Computed values

triclinic Ag2InRhF8 in P-1; r2SCAN+rVV10; density: 5.75 g/cc; formation energy with respect to competing phases: 40 meV/atom; cohesive energy (E_coh): 3.75 eV atom⁻¹
rock-salt TaN; r²SCAN; density: 15.21 g/cc; density of states at the Fermi energy: 0.361 per eV per atom; vs measured: density = 15.6 g/cm³ (δ, fcc)
tetragonal Ti4CuP in P4/mcc; r²SCAN; density: 5.30 g/cc; formation energy with respect to competing phases: 137 meV/atom; cohesive energy (E_coh): 4.86 eV atom⁻¹; density of states at the Fermi energy: 0.94 per eV per atom
monoclinic Si(OH)F3 in Pc; r2SCAN+rVV10; density: 3.27 g/cc; formation energy with respect to competing phases: 34 meV/atom; cohesive energy (E_coh): 4.87 eV atom⁻¹
CaSiF6 in R3m; r²SCAN; density: 2.13 g/cc; cohesive energy (E_coh): 5.17 eV atom⁻¹; vs measured: CaSiF6 (tetragonal): density = 2.662 g/cm³
hexagonal NaBaTl7 in P-6m2; r²SCAN; density: 9.55 g/cc; formation energy with respect to competing phases: 21 meV/atom; cohesive energy (E_coh): 2.17 eV atom⁻¹; density of states at the Fermi energy: 0.24 per eV per atom
monoclinic CsKHfO3 in Cc; r²SCAN; density: 5.60 g/cc; formation energy with respect to competing phases: 37 meV/atom; cohesive energy (E_coh): 5.42 eV atom⁻¹
orthorhombic AuAl8 in Cmmm; r²SCAN; density: 4.52 g/cc; formation energy with respect to competing phases: 71 meV/atom; cohesive energy (E_coh): 3.66 eV atom⁻¹; density of states at the Fermi energy: 0.32 per eV per atom
monoclinic SrTeO3 in Cc, spin-restricted; r²SCAN; density: 5.12 g/cc; cohesive energy (E_coh): 4.55 eV atom⁻¹; vs measured: SrTeO3 (phase not stated): density = 4.82 g/cm³
CdZnSe2 in P-4m2; r2SCAN+rVV10; density: 5.52 g/cc; cohesive energy (E_coh): 2.87 eV atom⁻¹
Ag2InAlTe4 in I-4; r2SCAN+rVV10; density: 5.66 g/cc; formation energy with respect to competing phases: 0 meV/atom; cohesive energy (E_coh): 3.20 eV atom⁻¹
trigonal ordered Na0.5Li0.5N3 in P3m1; r²SCAN; density: 1.71 g/cc; cohesive energy (E_coh): 4.03 eV atom⁻¹